DFT results

## non-crystalline SiO2 with 4.1 surface OH groups per square nanometer, reaction O-H* + Ta(NMe2)5 → O-Ta(NMe2)4* + HNMe2 (Ta(NMe2)5 = pentakis(dimethylamido)tantalum), surface cell area 1.45 nm², p = 10 Pa
transition-state theory on ωB97M-V//r2SCAN+rVV10 results
remark: r2SCAN+rVV10 missed its lab check on sticking probabilities; a lower path may exist; one patch of a glass that a learned potential made; the slab has a lower form
lg(r_net / s⁻¹) per site, competing pathways excluded, T = 150 °C: 4.1
lg(r_net / s⁻¹) per site, competing pathways excluded, T = 250 °C: 4.1
lg(r_net / s⁻¹) per site, competing pathways excluded, T = 350 °C: 4.0
lg(r_net / s⁻¹) per site, competing pathways excluded, T = 450 °C: 3.9

## amorphous HfO2 with 6.7 OH per nm², reaction O-H* + Ru(tmm)(CO)3 → O-Ru(CO)3(tmm·H)* (Ru(tmm)(CO)3 = tricarbonyl(trimethylenemethane)ruthenium) at a full inhibitor layer of butanethiol (bound by BuSH + OH* → C4H9S* + H2O; 3.3 per nm²), 1.19 nm² cell, gas at 10 Pa
transition-state theory on r2SCAN+rVV10 results
remark: not checked against measurements; from a constrained structure, not a true saddle; one patch of a glass that a learned potential made; the product can fall back, so it assumes a further step that takes 1 s; the true top may be higher; with estimated vibrations
lg(r_net / s⁻¹) per site, competing pathways excluded, T = 150 °C: -25.7
lg(r_net / s⁻¹) per site, competing pathways excluded, T = 250 °C: -23.5
lg(r_net / s⁻¹) per site, competing pathways excluded, T = 350 °C: -22.1

## clean copper (111) surface, reaction Ru(dmbd)(CO)3 → Ru(CO)3* + dmbd* (Ru(dmbd)(CO)3 = tricarbonyl(2,3-dimethylbutadiene)ruthenium) at a full inhibitor layer of pyridine (bound by pyridine → C5H4N* + ½ H2; 4.7 per nm²), surface cell area 1.48 nm², p = 10 Pa
transition-state theory on optB88-vdW//r2SCAN+rVV10 results
remark: not checked against measurements; a surface atom is drawn up, over an unknown barrier; from a constrained structure, not a true saddle; the final products' energy is unknown; with estimated vibrations
lg(r_net / s⁻¹) per site, competing pathways excluded, T = 150 °C: -37.0
lg(r_net / s⁻¹) per site, competing pathways excluded, T = 250 °C: -30.6
lg(r_net / s⁻¹) per site, competing pathways excluded, T = 350 °C: -26.2

## disordered RuO2 layer on Ru(0001), with 3.8 OH per nm² (a model of ruthenium's native oxide), reaction BuSH → SBu* + H* (by S-H scission; BuSH = butanethiol), 1.57 nm² cell, gas at 10 Pa
transition-state theory on r2SCAN+rVV10 results
remark: this method missed its lab check on sticking probabilities; one patch of a glass that a learned potential made; the product can fall back, so it assumes a further step that takes 1 s
lg(r_net / s⁻¹) per site, competing pathways excluded, T = 150 °C: -1.3
lg(r_net / s⁻¹) per site, competing pathways excluded, T = 250 °C: -1.1
lg(r_net / s⁻¹) per site, competing pathways excluded, T = 350 °C: -2.0
lg(r_net / s⁻¹) per site, competing pathways excluded, T = 450 °C: -3.7

## non-crystalline Al2O3 with 7.2 surface OH groups per square nanometer, reaction O-H* + MoO2Cl2 → O-MoO2Cl* + HCl at a full inhibitor layer of methanethiol (bound by MeSH + OH* → CH3S* + H2O; 4.5 per nm²), less one molecule per cell,, surface cell area 1.11 nm², p = 10 Pa
transition-state theory on rev-vdW-DF2//r2SCAN+rVV10 results
remark: not checked against measurements; an unconfirmed saddle; one patch of a glass that a learned potential made; the separated products may be too high; the slab has a lower form; with estimated vibrations
lg(r_net / s⁻¹) per site, competing pathways excluded, T = 250 °C: -3.5
lg(r_net / s⁻¹) per site, competing pathways excluded, T = 400 °C: -3.2
lg(r_net / s⁻¹) per site, competing pathways excluded, T = 550 °C: -2.9

## a-Si3N4 with 4.3 NH2/nm² and 4.3 NH/nm², reaction CF3COOH → C2O2F3* + H*, surface cell area 1.16 nm², p = 10 Pa
transition-state theory on optB88-vdW//r2SCAN+rVV10 results
remark: r2SCAN+rVV10 missed its lab check on sticking probabilities; its edge-sharing tetrahedra may be unusually reactive; no saddle was found; one patch of a glass that a learned potential made; the product can fall back, so it assumes a further step that takes 1 s; the slab has a lower form
lg(r_net / s⁻¹) per site, competing pathways excluded, T = 150 °C: 3.3
lg(r_net / s⁻¹) per site, competing pathways excluded, T = 250 °C: 0.1
lg(r_net / s⁻¹) per site, competing pathways excluded, T = 350 °C: -2.1
lg(r_net / s⁻¹) per site, competing pathways excluded, T = 450 °C: -3.7

## bare Mo(110), reaction SiMe2(nOct)(NMe2) → SiMe2(nOct)* + NMe2* (SiMe2(nOct)(NMe2) = (dimethylamino)dimethyl(octyl)silane), 1.54 nm² cell, gas at 10 Pa
transition-state theory on rev-vdW-DF2//r2SCAN+rVV10 results
remark: this method missed its lab check on sticking probabilities; crowded by its periodic images; the product can fall back, so it assumes a further step that takes 1 s; with estimated vibrations
lg(r_net / s⁻¹) per site, competing pathways excluded, T = 150 °C: 4.2
lg(r_net / s⁻¹) per site, competing pathways excluded, T = 250 °C: 4.0
lg(r_net / s⁻¹) per site, competing pathways excluded, T = 350 °C: 1.6
lg(r_net / s⁻¹) per site, competing pathways excluded, T = 450 °C: -1.1

## clean tungsten (110) surface, reaction MoO2Cl2 → MoOCl2* + O* at a full inhibitor layer of 3-hexyne (bound by hexyne → C6H9* + ½ H2; 3.4 per nm²), surface cell area 1.48 nm², p = 10 Pa
transition-state theory on optB88-vdW//r2SCAN+rVV10 results
remark: not checked against measurements; from a constrained structure, not a true saddle; the top may be a constrained point on the way into the layer; with estimated vibrations
lg(r_net / s⁻¹) per site, competing pathways excluded, T = 250 °C: -0.6
lg(r_net / s⁻¹) per site, competing pathways excluded, T = 400 °C: -0.6
lg(r_net / s⁻¹) per site, competing pathways excluded, T = 550 °C: -0.6

## clean cobalt (0001) surface, reaction Ru(C6H6)(chd) → Ru(chd)* + C6H6* (Ru(C6H6)(chd) = (benzene)(1,3-cyclohexadiene)ruthenium), surface cell area 0.84 nm², p = 10 Pa
transition-state theory on rev-vdW-DF2//r2SCAN+rVV10 results
remark: this method missed its lab check on sticking probabilities; a higher saddle may lie on the way; crowded by its periodic images; the adsorbed molecule has a nearly broken bond; the product can fall back, so it assumes a further step that takes 1 s; the saddle may be that of another motion
lg(r_net / s⁻¹) per site, competing pathways excluded, T = 150 °C: 4.1
lg(r_net / s⁻¹) per site, competing pathways excluded, T = 250 °C: 3.8
lg(r_net / s⁻¹) per site, competing pathways excluded, T = 350 °C: 3.4
lg(r_net / s⁻¹) per site, competing pathways excluded, T = 450 °C: 2.8

## clean ruthenium (0001) surface, reaction Ru(chd)(CO)3 → C9H7O3Ru* + H* (by C-H scission; Ru(chd)(CO)3 = tricarbonyl(1,3-cyclohexadiene)ruthenium) at a full inhibitor layer of bis(dimethylamino)dimethylsilane (bound by SiMe2(NMe2)2 → SiC6H17N2* + ½ H2; 1.9 per nm²), surface cell area 1.57 nm², p = 10 Pa
transition-state theory on r2SCAN+rVV10 results
remark: not checked against measurements; an unconfirmed saddle; no path to this product was searched; the inhibitors move aside, over an unknown barrier; with estimated vibrations
lg(r_net / s⁻¹) per site, competing pathways excluded, T = 150 °C: -7.8
lg(r_net / s⁻¹) per site, competing pathways excluded, T = 250 °C: -7.1
lg(r_net / s⁻¹) per site, competing pathways excluded, T = 350 °C: -6.6

## non-crystalline TiO2 with 4.1 surface OH groups per square nanometer, reaction O-H* + HfCl4 → O-HfCl3* + HCl at a full inhibitor layer of acetylacetone (enol) (bound by Hacac + OH* → C5H7O2* + H2O; 2.0 per nm²), less one molecule per cell,, surface cell area 1.46 nm², p = 10 Pa
transition-state theory on r2SCAN+rVV10 results
remark: not checked against measurements; one patch of a glass that a learned potential made; with estimated vibrations
lg(r_net / s⁻¹) per site, competing pathways excluded, T = 150 °C: 3.8
lg(r_net / s⁻¹) per site, competing pathways excluded, T = 250 °C: 4.1
lg(r_net / s⁻¹) per site, competing pathways excluded, T = 350 °C: 4.1

## hydroxylated monoclinic ZrO2(-111), with 4.5 bridging OH per nm², reaction HfCp2Me2 → Hf(C5H5)2Me* + Me* (HfCp2Me2 = bis(cyclopentadienyl)dimethylhafnium), 1.33 nm² cell, gas at 10 Pa
transition-state theory on HSE06-D3(BJ)//r2SCAN+rVV10 results
remark: r2SCAN+rVV10 missed its lab check on sticking probabilities; a lower path may exist; includes a rearrangement of the surface; the product can fall back, so it assumes a further step that takes 1 s; with estimated vibrations
lg(r_net / s⁻¹) per site, competing pathways excluded, T = 150 °C: 2.1
lg(r_net / s⁻¹) per site, competing pathways excluded, T = 250 °C: -0.2
lg(r_net / s⁻¹) per site, competing pathways excluded, T = 350 °C: -2.6
lg(r_net / s⁻¹) per site, competing pathways excluded, T = 450 °C: -4.3

## clean TiN(100), reaction IMe → C5H7N2* + H* (by C-H scission, on the surface's metal atoms; IMe = 1,3-dimethylimidazol-2-ylidene), surface cell area 1.16 nm², p = 10 Pa
transition-state theory on optB88-vdW//r2SCAN+rVV10 results
remark: r2SCAN+rVV10 missed its lab check on sticking probabilities; assumes that the H is carried off
lg(r_net / s⁻¹) per site, competing pathways excluded, T = 150 °C: -3.2
lg(r_net / s⁻¹) per site, competing pathways excluded, T = 250 °C: -0.4
lg(r_net / s⁻¹) per site, competing pathways excluded, T = 350 °C: -0.1
lg(r_net / s⁻¹) per site, competing pathways excluded, T = 450 °C: -0.2